Simulation summary

the gas-phase reaction Si(NMe2)3(SMe) → Si(NMe2)3 + SMe was studied in a collision-limit estimate on CCSD(T)//PBE0-D3(BJ) (remark: not checked against measurements), where its log10 of an upper bound on the high-pressure rate constant in s⁻¹ (200 °C) equals -22.0, its log10 of an upper bound on the high-pressure rate constant in s⁻¹ (300 °C) equals -14.8 and its log10 of an upper bound on the high-pressure rate constant in s⁻¹ (400 °C) equals -9.7.

the gas-phase reaction ReBr(CO)5 → ReBr(CO)4 + CO was studied in a collision-limit estimate on r2SCAN-D4//PBE0-D3(BJ) (remark: not checked against measurements), where its log10 of an upper bound on the high-pressure rate constant in s⁻¹ (200 °C) equals 3.3, its log10 of an upper bound on the high-pressure rate constant in s⁻¹ (300 °C) equals 5.9 and its log10 of an upper bound on the high-pressure rate constant in s⁻¹ (400 °C) equals 7.8.

the gas-phase reaction InCl3(PMe3) → InCl3 + PMe3 was studied in a collision-limit estimate on ωB97M-V//PBE0-D3(BJ) (remark: not checked against measurements), where its log10 of an upper bound on the high-pressure rate constant in s⁻¹ (200 °C) equals 2.3, its log10 of an upper bound on the high-pressure rate constant in s⁻¹ (300 °C) equals 5.0 and its log10 of an upper bound on the high-pressure rate constant in s⁻¹ (400 °C) equals 6.9.

the gas-phase reaction AlF3(NH3) → AlF3 + NH3 was studied in a collision-limit estimate on ωB97M(2)//PBE0-D3(BJ) (remark: not checked against measurements), where its log10 of an upper bound on the high-pressure rate constant in s⁻¹ (200 °C) equals -1.0, its log10 of an upper bound on the high-pressure rate constant in s⁻¹ (300 °C) equals 2.2 and its log10 of an upper bound on the high-pressure rate constant in s⁻¹ (400 °C) equals 4.3.

Within a collision-limit estimate on PBE0-D3(BJ), the gas-phase reaction Ru(PhEt)(C4H6) → Ru(C4H6) + PhEt (C4H6: butadiene, PhEt: ethylbenzene) (remark: not checked against measurements) is found to have a log10 of an upper bound on the high-pressure rate constant in s⁻¹ (200 °C) of -13.1, a log10 of an upper bound on the high-pressure rate constant in s⁻¹ (300 °C) of -7.3 and a log10 of an upper bound on the high-pressure rate constant in s⁻¹ (400 °C) of -3.3.

the gas-phase reaction PHMe2 → PMe2 + H was studied in a collision-limit estimate on ωB97M-V//PBE0-D3(BJ) (remark: not checked against measurements), where its log10 of an upper bound on the high-pressure rate constant in s⁻¹ (200 °C) equals -20.4, its log10 of an upper bound on the high-pressure rate constant in s⁻¹ (300 °C) equals -14.0 and its log10 of an upper bound on the high-pressure rate constant in s⁻¹ (400 °C) equals -9.4.

the gas-phase reaction Ru(C2Me2)(CO)4 → Ru(C2Me2)(CO)3 + CO (C2Me2: 2-butyne) was studied in a collision-limit estimate on CCSD(T)//PBE0-D3(BJ) (remark: not checked against measurements), where its log10 of an upper bound on the high-pressure rate constant in s⁻¹ (200 °C) equals 8.5, its log10 of an upper bound on the high-pressure rate constant in s⁻¹ (300 °C) equals 10.2 and its log10 of an upper bound on the high-pressure rate constant in s⁻¹ (400 °C) equals 11.3.

Within a collision-limit estimate on r2SCAN-D4//PBE0-D3(BJ), the gas-phase reaction WF5(NH2) → WF5 + NH2 (remark: not checked against measurements) is found to have a log10 of an upper bound on the high-pressure rate constant in s⁻¹ (200 °C) of -18.9, a log10 of an upper bound on the high-pressure rate constant in s⁻¹ (300 °C) of -12.3 and a log10 of an upper bound on the high-pressure rate constant in s⁻¹ (400 °C) of -7.7.